ωB97X-D3(BJ) predicts that the gas-phase reaction MoO₂I₂ + H₂O₂ → MoO₂(OOH)I + HI has a r_Mo–O (new bond in product 1) of 1.92 Å, a Mayer bond order (MBO) of the newly formed Mo–O bond in the first product of 1.05, a Hirshfeld charge of Mo in the first product of 0.85 e, a newly formed H–I bond distance in product 2 of 1.61 Å and a H–I Mayer bond order in the second product (new bond) of 0.99.
B3LYP-D4/C-PCM predicts that the MoO₂(OH)-OMoO₂OH cluster model of MoO₃ at the first transition state of molybdenum–oxygen bond scission by HF₂⁻ in water (no further explicit waters, etchant at 1 mol/L, a path on which the metal first binds the new group; at this point: Mo-F forms) has a Mo–O(leaving group) distance of 1.883 Å, a magnitude of the imaginary vibrational frequency of 60 cm-1, an incipient Mo–F bond length of 2.771 Å and an attack angle relative to the bond to the leaving group of 81 degrees.
ωB97X-D3(BJ) gives the product complex of the gas-phase ligand exchange MoO2(acac)2 + BH3 → MoH(O)2(acac) + BH2OC(CH3)(CHC(CH3)(O)) (singlet; acac: acetylacetonate) a length of the Mo–O bond that is cleaved in the reaction of 3.64 Å, a Mayer bond order for the molybdenum–oxygen bond that undergoes cleavage in the reaction of 0.00, a length of the B–H bond that is cleaved in the reaction of 3.51 Å, a Mayer bond order for the boron–hydrogen bond that undergoes cleavage in the reaction of 0.00, a Mo-H internuclear distance for the bond formed in going from reactants to products of 1.70 Å and a Mayer bond order of the Mo–H bond formed in the reaction of 0.94.